DFT results

HSE06@PBE predicts that a 2D sheet of 3R-MoSe$_{2}$ (2L) (remark: doubtful: the step to a band edge, which was taken from another method's bands, may not hold here) has an EA of 3.63 eV. DFT-PBE gives the (100) surface of titanium tin oxide TiSnO$_{4}$ in Cmmm (10.0 Å thick layer) an EA of 6.46 eV. LAK predicts that a sheet of BiSb3S3Te3 (remark: doubtful) has an EA of 4.39 eV. Measurements on SnS2 (P-3m1) find an electron affinity of 4.16 eV (single crystal, 300 K, slight surface contamination, possible band bending, XPS and IPES). r2SCAN+D3(BJ) gives a sheet of 2H-SnS2 in P-3m1 (3 layers) an EA of 5.19 eV. DFT-PBE gives the Al$_{2}$CS(11-20) surface in R3m (13.8 Å thick layer) an EA of 3.87 eV. DFT-PBE predicts that a neutral vacancy on the S sublattice in a sheet of tungsten sulfide WS$_{2}$ (36-site supercell) has an EA of 4.37 eV. HSE06@PBE predicts that a sheet of InS in C2/m (2 layers) has an EA of 3.59 eV. DFT-HSE06 gives a neutral Se-on-Sn antisite in a sheet of SnSe2 (36-atom cell) an EA of 5.15 eV. SCAN gives a sheet of I-Cu2WS4 in I-42m (3 layers) an EA of 4.28 eV. SCAN gives the wurtzite MgTe(10-10) surface (15.8 Å thick layer) an EA of 3.07 eV. MS2 predicts that the Li$_{4}$PH(001) surface in I4$_{1}$/a (15.1 Å thick layer) has an EA of 1.83 eV. DFT-PBEsol predicts that the Si$_{3}$Ge$_{2}$Sn(100) surface in Imm2 (6.1 Å thick hydrogen-passivated film) has an EA of 3.58 eV. DFT-PBEsol predicts that a 2D sheet of Hf$_{2}$Pt$_{2}$Se$_{3}$S$_{5}$ has an EA of 4.80 eV. DFT-PBEsol gives the AlBN$_{2}$(11-20) surface in P3m1 (7.1 Å thick layer) an EA of 2.54 eV. DFT-PBE predicts that the TeSe(100) surface in C2 (16.7 Å thick layer) has an EA of 4.70 eV. HSE06@PBE predicts that the wurtzite MgSe(11-20) surface in P6$_{3}$mc (6.3 Å thick layer) has an EA of 2.97 eV. DFT-PBE gives the zinc-blende AlP(110) surface in F-43m (5.8 Å thick layer) an EA of 5.14 eV. DFT-HSE06 predicts that the (110) surface of cadmium oxide CdO in F-43m (3.5 Å thick layer) has an EA of 4.32 eV. DFT-PBEsol gives the (100) surface of Pb2SSe in Pmn21 (8.6 Å film) an EA of 3.56 eV. Experimentally, PbSe (Fm-3m) has an electron affinity of 4.2 eV. DFT (LDA) predicts that the B1 PbSe(110) surface (8.8 Å thick layer) has an EA of 3.92 eV. DFT (LDA) gives the Al$_{4}$P$_{2}$AsSb(11-20) surface in R3m (10.1 Å thick layer) an EA of 4.73 eV. Measurements on BeO (P63mc) find an electron affinity of 1.5 eV. DFT-r2SCAN gives the β-BeO(100) surface (11.5 Å thick layer) an EA of 0.68 eV. WC gives the K2PtCl6-type Rb$_{2}$TiCl$_{6}$(111) surface (5.9 Å thick layer) an EA of 4.37 eV. DFT-PBEsol predicts that a neutral vacancy on the Te sublattice (site 1 of 5) in a sheet of Ge$_{2}$Sb$_{4}$Se$_{3}$Te$_{5}$ (28-site supercell) (remark: doubtful) has an EA of 5.25 eV.